Simulation summary

Ga₆NAs₅ (P3m1, trigonal), on the lattice of Ga6NP5
functional: hybrid DFT (HSE06)
calculated energy band gap: 0.00 eV

ordered In₀.₂₅Al₀.₇₅As₀.₂₅Sb₀.₇₅ (R3m, rhombohedral)
functional: hybrid DFT (HSE06)
calculated energy band gap: 1.03 eV